Calculated properties

Task: estimate the r2SCAN meta-GGA result for a substitutional nitrogen impurity (N_O) in amorphous InGaZnO4 prepared by melt quenching at 270 K/ps (n-type limit (E_F at the CBM), references ½N2 and ½O2) (remark: a learned potential made the glass; not checked against measurements, and a related check on crystals missed; a single hole may be bound too weakly).
Answer: σ(E_f) over sites, q = 0 0.18 eV

Q: What does rev-vdW-DF2//r²SCAN+rVV10 give for the reaction HF(g) → HF(surface, split or whole) on α-quartz SiO2(0001) with 9.7 geminal silanols per nm², after adsorbing 1.4 HF per nm² (1.44 nm² cell) (remark: not checked against measurements)?
A: The avg. reaction energy, zero to current coverage is -0.64 eV and the average reaction energy from 0.7 per nm² to this coverage is -0.66 eV.